scalar-relativistic r2SCAN run on isolated neutral Ba–Re atom pair, spin treatment: unrestricted, state: lowest found (remark: spin-contaminated, so the true ground state's may differ) finished: Nα − Nβ at R = 0.7 Å = 3
scalar-relativistic r2SCAN run on K–K pair (neutral atoms, isolated), spin treatment: unrestricted, state: lowest found finished: Nα − Nβ at R = 1.5 Å = 0.00, Nα − Nβ at R = 1.6 Å = 0.00, Nα − Nβ at R = 1.8 Å = 0.00, Nα − Nβ at R = 2 Å = 0.00, Nα − Nβ at R = 2.2 Å = 0.00, Nα − Nβ at R = 2.4 Å = 0.00
scalar-relativistic PBE0 run on isolated neutral N–Sc atom pair, spin treatment: unrestricted, state: lowest found (remark: unlike r2SCAN's) finished: Nα − Nβ at R = 0.125 Å = 2, Nα − Nβ at R = 0.15 Å = 2, Nα − Nβ at R = 0.2 Å = 2, Nα − Nβ at R = 0.25 Å = 2, Nα − Nβ at R = 0.3 Å = 2, Nα − Nβ at R = 0.35 Å = 2
scalar-relativistic r2SCAN run on isolated neutral Cl–I atom pair, spin treatment: unrestricted, state: lowest found (remark: spin-contaminated, so the true ground state's may differ) finished: Nα − Nβ at R = 0.3 Å = 2
scalar-relativistic r2SCAN run on isolated neutral N–K atom pair, spin treatment: unrestricted, state: lowest found finished: Nα − Nβ at R = 1.4 Å = 0.00, Nα − Nβ at R = 1.5 Å = 0.00, Nα − Nβ at R = 1.6 Å = 0.00, Nα − Nβ at R = 1.8 Å = 2, Nα − Nβ at R = 2 Å = 2, Nα − Nβ at R = 2.2 Å = 2
scalar-relativistic r2SCAN run on an isolated pair of neutral Ne and W atoms, lowest electronic state found, spin-unrestricted finished: Nα − Nβ at R = 0.6 Å = 2, Nα − Nβ at R = 0.7 Å = 0.00, Nα − Nβ at R = 0.8 Å = 0.00, Nα − Nβ at R = 0.9 Å = 0.00, Nα − Nβ at R = 1 Å = 0.00, Nα − Nβ at R = 1.1 Å = 0.00
scalar-relativistic r2SCAN run on isolated neutral Cl–W atom pair, spin treatment: unrestricted, state: lowest found finished: Nα − Nβ at R = 1.3 Å = 1, Nα − Nβ at R = 1.4 Å = 1, Nα − Nβ at R = 1.5 Å = 3, Nα − Nβ at R = 1.6 Å = 3, Nα − Nβ at R = 1.8 Å = 5, Nα − Nβ at R = 2 Å = 5
scalar-relativistic ωB97M-V run on an isolated pair of neutral Rb and Mo atoms, lowest electronic state found, spin-unrestricted (remark: unlike r2SCAN's) finished: Nα − Nβ at R = 1 Å = 1, Nα − Nβ at R = 1.2 Å = 1, Nα − Nβ at R = 2 Å = 3
scalar-relativistic CCSD(T) run on isolated neutral Y–Pd atom pair, spin treatment: unrestricted, state: lowest found (remark: unlike r2SCAN's) finished: Nα − Nβ at R = 0.45 Å = 1
scalar-relativistic r2SCAN run on isolated neutral Pd–W atom pair, spin treatment: unrestricted, state: lowest found finished: Nα − Nβ at R = 0.4 Å = 4, Nα − Nβ at R = 0.45 Å = 4, Nα − Nβ at R = 0.5 Å = 4, Nα − Nβ at R = 0.6 Å = 6, Nα − Nβ at R = 0.7 Å = 6, Nα − Nβ at R = 0.8 Å = 4
scalar-relativistic r2SCAN run on isolated neutral Ni–Kr atom pair, spin treatment: unrestricted, state: lowest found finished: Nα − Nβ at R = 1.2 Å = 0.00, Nα − Nβ at R = 1.3 Å = 0.00, Nα − Nβ at R = 1.4 Å = 0.00, Nα − Nβ at R = 1.5 Å = 0.00, Nα − Nβ at R = 1.6 Å = 0.00, Nα − Nβ at R = 1.8 Å = 0.00
scalar-relativistic Hartree-Fock run on isolated neutral Na–K atom pair, spin treatment: unrestricted, state: lowest found (remark: unlike r2SCAN's) finished: Nα − Nβ at R = 0.3 Å = 2, Nα − Nβ at R = 0.7 Å = 0.00
scalar-relativistic r2SCAN run on isolated neutral Sc–Ir atom pair, spin treatment: unrestricted, state: lowest found finished: Nα − Nβ at R = 1.3 Å = 0.00, Nα − Nβ at R = 1.4 Å = 0.00, Nα − Nβ at R = 1.5 Å = 0.00, Nα − Nβ at R = 1.6 Å = 0.00, Nα − Nβ at R = 1.8 Å = 0.00
scalar-relativistic CCSD(T) run on isolated neutral He–In atom pair, spin treatment: unrestricted, state: lowest found (remark: unlike r2SCAN's) finished: Nα − Nβ at R = 0.35 Å = 1, Nα − Nβ at R = 0.4 Å = 1, Nα − Nβ at R = 0.45 Å = 1, Nα − Nβ at R = 0.5 Å = 1, Nα − Nβ at R = 0.6 Å = 1
scalar-relativistic PBE0 run on isolated neutral Be–Tl atom pair, spin treatment: unrestricted, state: lowest found (remark: unlike r2SCAN's) finished: Nα − Nβ at R = 1.8 Å = 1
scalar-relativistic MP2 run on isolated neutral Mn–Ba atom pair, spin treatment: unrestricted, state: lowest found (remark: unlike r2SCAN's) finished: Nα − Nβ at R = 2.6 Å = 5
scalar-relativistic Hartree-Fock run on isolated neutral As–Re atom pair, spin treatment: unrestricted, state: lowest found (remark: unlike r2SCAN's) finished: Nα − Nβ at R = 2 Å = 4, Nα − Nβ at R = 2.2 Å = 4
scalar-relativistic r2SCAN run on an isolated pair of neutral Ca and Mo atoms, lowest electronic state found, spin-unrestricted finished: Nα − Nβ at R = 2.6 Å = 6, Nα − Nβ at R = 2.8 Å = 6
scalar-relativistic r2SCAN run on isolated neutral Cu–W atom pair, spin treatment: unrestricted, state: lowest found finished: Nα − Nβ at R = 0.8 Å = 3, Nα − Nβ at R = 0.9 Å = 3, Nα − Nβ at R = 1 Å = 3, Nα − Nβ at R = 1.1 Å = 5, Nα − Nβ at R = 1.2 Å = 5, Nα − Nβ at R = 1.3 Å = 5
scalar-relativistic r2SCAN run on isolated neutral H–S atom pair, spin treatment: unrestricted, state: lowest found finished: Nα − Nβ at R = 0.6 Å = 1, Nα − Nβ at R = 0.7 Å = 1, Nα − Nβ at R = 0.8 Å = 1, Nα − Nβ at R = 0.9 Å = 1, Nα − Nβ at R = 1 Å = 1, Nα − Nβ at R = 1.1 Å = 1
scalar-relativistic LDA run on isolated neutral Li–Rh atom pair, spin treatment: unrestricted, state: lowest found (remark: unlike r2SCAN's) finished: Nα − Nβ at R = 1.5 Å = 0.00
scalar-relativistic r2SCAN run on isolated neutral B–Ti atom pair, spin treatment: unrestricted, state: lowest found finished: Nα − Nβ at R = 0.1 Å = 3, Nα − Nβ at R = 0.125 Å = 3, Nα − Nβ at R = 0.15 Å = 3, Nα − Nβ at R = 0.2 Å = 3, Nα − Nβ at R = 0.25 Å = 1, Nα − Nβ at R = 0.3 Å = 1
scalar-relativistic r2SCAN run on an isolated pair of neutral C and Hf atoms, lowest electronic state found, spin-unrestricted finished: Nα − Nβ at R = 0.2 Å = 2, Nα − Nβ at R = 0.4 Å = 2, Nα − Nβ at R = 0.45 Å = 2, Nα − Nβ at R = 0.5 Å = 2, Nα − Nβ at R = 0.7 Å = 2, Nα − Nβ at R = 0.8 Å = 2
scalar-relativistic ωB97M-V run on isolated neutral Rh–Pt atom pair, spin treatment: unrestricted, state: lowest found (remark: unlike r2SCAN's) finished: Nα − Nβ at R = 0.6 Å = 1, Nα − Nβ at R = 1.3 Å = 1
scalar-relativistic ωB97M-V run on isolated neutral Ba–Os atom pair, spin treatment: unrestricted, state: lowest found (remark: unlike r2SCAN's) finished: Nα − Nβ at R = 0.8 Å = 2
scalar-relativistic LDA run on an isolated pair of neutral Ni and As atoms, lowest electronic state found, spin-unrestricted (remark: unlike r2SCAN's) finished: Nα − Nβ at R = 0.45 Å = 1, Nα − Nβ at R = 1.3 Å = 1, Nα − Nβ at R = 2 Å = 1
scalar-relativistic MP2 run on isolated neutral Co–Br atom pair, spin treatment: unrestricted, state: lowest found (remark: unlike r2SCAN's) finished: Nα − Nβ at R = 1 Å = 0.00
scalar-relativistic PBE0 run on isolated neutral V–Ge atom pair, spin treatment: unrestricted, state: lowest found (remark: unlike r2SCAN's) finished: Nα − Nβ at R = 2.2 Å = 5
scalar-relativistic CCSD(T) run on isolated neutral B–P atom pair, spin treatment: unrestricted, state: lowest found (remark: unlike r2SCAN's) finished: Nα − Nβ at R = 0.07 Å = 0.00
scalar-relativistic Hartree-Fock run on isolated neutral N–Co atom pair, spin treatment: unrestricted, state: lowest found (remark: unlike r2SCAN's) finished: Nα − Nβ at R = 0.45 Å = 4, Nα − Nβ at R = 1.1 Å = 4, Nα − Nβ at R = 1.2 Å = 4, Nα − Nβ at R = 1.3 Å = 4, Nα − Nβ at R = 1.4 Å = 2
scalar-relativistic r2SCAN run on isolated neutral Sc–Br atom pair, spin treatment: unrestricted, state: lowest found finished: Nα − Nβ at R = 1.2 Å = 4, Nα − Nβ at R = 1.3 Å = 2, Nα − Nβ at R = 1.4 Å = 0.00, Nα − Nβ at R = 1.5 Å = 0.00, Nα − Nβ at R = 1.6 Å = 0.00, Nα − Nβ at R = 1.8 Å = 0.00
scalar-relativistic r2SCAN run on an isolated pair of neutral Co and Rh atoms, lowest electronic state found, spin-unrestricted (remark: spin-contaminated, so the true ground state's may differ) finished: Nα − Nβ at R = 1 Å = 2, Nα − Nβ at R = 1.1 Å = 2, Nα − Nβ at R = 1.2 Å = 2